Simulation summary

Cs₂InBrF₄ [P4/mmm] by DFT-HSE06 => calculated smallest valence-to-conduction band separation at the same k-point 3.54 eV
TbThPbBi [F4̄3m] by r²SCAN+rVV10 => enthalpy of formation -0.52 eV atom⁻¹
TlBiO₂ [Pmm2] by DFT-HSE06 => calculated smallest valence-to-conduction band separation at the same k-point 1.89 eV, density 8.28 g/cm3, signed distance to the hull of all other phases (positive above) 43 meV/atom
K₂Cd₂GeAs [P4mm] by DFT-r2SCAN => volume per atom 27.7 A^3/atom
Y₂PSe [R3̄m] by DFT-r2SCAN => room-temperature resistivity 18.3 μΩ-cm
BaMg2Sb2 [P-3m1] by DFT-r2SCAN => high-frequency dielectric constant 8.78
Hg2WO4 [P2/c] by r²SCAN+rVV10 => conduction-band density of states effective mass 1.32 mₑ, smallest principal value of the conduction-band effective mass tensor 0.33 mₑ, maximum directional electron effective mass 1.46 mₑ, energy separation to the next conduction band at the CBM 0.65 eV, hole DOS mass 1.68 mₑ, smallest principal effective mass of holes 0.62 mₑ
Nb₂Te [P4/mmm] by a sum over the Fermi surface (r²SCAN on LDA's structure, without spin-orbit coupling) => ρλ along the worst axis 106.5 10⁻¹⁶ Ω m², current spin polarization (I_maj − I_min)/(I_maj + I_min) 0.0 %
LiCaSc2C4 [Immm] by DFT-r2SCAN => calculated energy gap 0.00 eV
CsBa₂Nb₄N₈ [I4/mmm] by a learned potential, harmonic, on a structure that the potential relaxed and DFT didn't => lowest Γ-point optical phonon frequency from a machine-learned potential (negative if imaginary) 39 cm^-1, highest zone-centre mode wavenumber from an ML force field neglecting LO/TO splitting 1017 cm^-1, lowest phonon frequency at cell-doubling wavevectors from a machine-learning potential (negative if imaginary) 16 cm^-1, MLIP minimum phonon frequency ω_min (negative if imaginary, otherwise 0) 0 cm^-1, maximum phonon frequency (machine-learning potential) 1017 cm^-1, average phonon frequency from a machine-learning interatomic potential 326 cm^-1
TaWTe [P4/nmm] by optB86b-vdW => density 13.22 g/cm3, signed distance to the hull of all other phases (positive above) 196 meV/atom, electronic DOS g(E_F) 0.49 per eV per atom
LiBiSb [F4̄3m] by DFT (LDA) => magnetic moment per atom 0.00 μB/atom